Simulation summary

We ran MS2 on ZrMo₂N₃ (Immm) and found that its calculated bandgap energy is 0.00 eV.
We ran DFT-LDA on VTiSi₂ (Cmmm) (on the lattice of HfTiSi2) (remark: doubtful) and found that its Fermi velocity averaged over the Fermi surface is 2.596 10⁵ m/s.
When Ga₅InP₆ (P3m1) is calculated with r2SCAN+D3(BJ) (remark: doubtful: it includes the strain energy of another functional's geometry), the heat of formation is -0.46 eV per atom.
We ran GGA-PBE on ordered Pd₂Si₀.₅Ge₀.₅ (P6̄m2) (at 3 GPa) and found that its calculated bandgap energy is 0.00 eV.
When BiNbSe4 (Cmmm) is calculated with revPBE (remark: doubtful: it includes the strain energy of another functional's geometry), the heat of formation is -0.30 eV per atom.
When unstrained CdS (cubic, F-43m) is measured, the band gap is 2.5 eV (direct). We ran HSE on zinc-blende CdS (F-43m) (-3% biaxial strain in the (001) plane, other dimensions held) and found that its calculated smallest direct gap is 2.324 eV.
When GeSi3 (Cmcm) (+3% uniaxial strain along [001]) is calculated with MACE-MPA-0 (machine-learned potential), the energy relative to the unstrained structure is 6.954 meV/atom and the longitudinal stress in uniaxial tension (+) or compression (−) is 3.476 GPa.
We ran GGA-PBE on Sr₂HfZrO₆ (P2₁/c) (+1.6% biaxial strain in the (001) plane) and found that its calculated bandgap energy is 3.71 eV.
We ran rSCAN on TaAl (P4/mmm) and found that its average volume per atom is 16.6 Å³ per atom.
When GeSb2S2Te2 (R3m) (at 2 GPa) is calculated with DFT-LDA, the average volume per atom is 24.0 Å³ per atom.
When YSc₂InN₄ (R3m) (-2.4% biaxial strain in the (0001) plane) is calculated with MACE-MPA-0+D3(BJ) (machine-learned potential), the energy relative to the unstrained structure is 19.78 meV/atom and the avg. in-plane stress (+ = tension) is -11.08 GPa.
We ran GGA-PBE on BeSc₂P₂Te (P6̄m2) (on the lattice of BeSc2P2Se) (remark: doubtful: the gap is so narrow that the bands may be crossed or inverted) and found that its calculated smallest direct gap is 1.203 eV.